Computed values

Calculations on the (001) facet of Li-Fe-Co compound LiFeCo2 (P4/mmm) (alt. termination) with DFT-r2SCAN yield a γ_surf of 1.31 J/m². Calculations on Zr2PtIn2 (I41/amd) with DFT-r2SCAN yield a theoretical density of 9.07 g/cm3, a cohesive energy (E_coh) of 5.03 eV atom⁻¹ and a DOS at the Fermi level of 0.442 per eV per atom. With DFT-r2SCAN, we obtain for AgCu3Ni2Ge2S8 (P2) a net magnetization of 0.00 μ_B/atom. With DFT-PBEsol, we obtain for Ni3PdH (Pm-3m) a net magnetization of 0.30 μ_B/atom.